Computed values

At the r²SCAN+rVV10 level, C6H8BKN4 [Cmc2_1] shows an electron mass within layers of 2.0 m_e, an electron density of states mass of 2.2 m_e, an effective density of conduction states at 300 K of 8.4e+19 per cm³, a distance to the next conduction band of 0.07 eV, a hole mass of 18 m_e and a hole mass within layers of 18 m_e.
At the r²SCAN+rVV10 level, C7H6AgNO2 [Pna2_1] shows an electron mass within layers of 12 m_e, an electron density of states mass of 11 m_e, an effective density of conduction states at 300 K of 9.6e+20 per cm³, a distance to the next conduction band of 0.00 eV, a hole mass of 2.2 m_e and a hole mass within layers of 1.5 m_e.
According to r²SCAN+rVV10, PbGe3S4 [Pm] has an electron mass within layers of 1.1 m_e, an electron density of states mass of 1.7 m_e, an effective density of conduction states at 300 K of 5.5e+19 per cm³, a distance to the next conduction band of 0.16 eV, a hole mass of 0.93 m_e and a hole mass within layers of 0.70 m_e.
At the r²SCAN+rVV10 level, C18H12F4MnN2O6 [P-1] shows an electron mass within layers of 3.5 m_e, an electron density of states mass of 3.6 m_e, an effective density of conduction states at 300 K of 1.7e+20 per cm³, a distance to the next conduction band of its spin of 1.10 eV, a distance to the conduction bottom of the other spin of 0.02 eV and a hole mass of 29 m_e.
At the r²SCAN+rVV10 level, strontium europium iodide (SrEuI4) [P2/m] shows an electron mass within layers of 0.56 m_e, an electron density of states mass of 0.64 m_e, an effective density of conduction states at 300 K of 1.3e+19 per cm³, a distance to the next conduction band of its spin of 0.04 eV, a distance to the conduction bottom of the other spin of 0.32 eV and a hole mass of 40 m_e.
At the r²SCAN+rVV10 level, C12H9Ag3As2N2O12 [P-1] shows an electron mass within layers of 8.2 m_e, an electron density of states mass of 14 m_e, an effective density of conduction states at 300 K of 1.3e+21 per cm³, a distance to the next conduction band of 0.00 eV, a hole mass of 7.6 m_e and a hole mass within layers of 5.1 m_e.
According to r²SCAN+rVV10, AlHS [Pnnm] has an electron mass within layers of 0.43 m_e, an electron density of states mass of 0.56 m_e, an effective density of conduction states at 300 K of 1.1e+19 per cm³, a distance to the next conduction band of 0.24 eV, a hole mass of 1.4 m_e and a hole mass within layers of 1.8 m_e.
According to r²SCAN+rVV10, RbBr·H2O [Pmma] has an electron mass within layers of 0.46 m_e, an electron density of states mass of 0.45 m_e, an effective density of conduction states at 300 K of 7.5e+18 per cm³, a distance to the next conduction band of 1.68 eV, a hole mass of 4.3 m_e and a hole mass within layers of 3.4 m_e.